Computed values

Crystal, Space group, System, Theory, Remark, Result
ZrIrIn5, P4/mmm, "neutral Vac_Zr, 28-atom cell, from the pure elements", PBEsol, -, defect formation enthalpy ΔH_f 0.56 eV
Sr3Au4Al2, C2/m, "neutral Sr_i, 27-atom cell", HSE06, -, density of states within about 0.4 eV of the Fermi energy 0.451 states/eV per atom
MnFeCoNi, P3m1, -, MEAM (force field), -, incompressibility 180 GPa
Ba2Mg2BiAsH2, P21/m, -, HSE06, -, computed band gap 1.52 eV
Ba2YSnO6, Fm-3m, -, PBEsol, -, lattice parameter along the a axis 8.500 angstrom
TiIrCoAl, P4mm, -, LDA, -, computed band gap 0.00 eV
Zr2AlSi2, C2/c, "(010) surface, 10.4 Å film", rMS-RPBEl, doubtful: it includes the strain energy of another functional's geometry, surface energy 1.63 J m⁻²
K3CrH6, Fm-3m, "(110) surface, 5.9 Å film", HSE06, -, EA 1.24 eV